[r2SCAN] SbTe3 (R-3m), element: Te: average Te 3d5/2 screening shift = 0.19 eV
[r2SCAN] Rb3ScTe3 (C2/m), element: Te: average Te 3d5/2 screening shift = 1.45 eV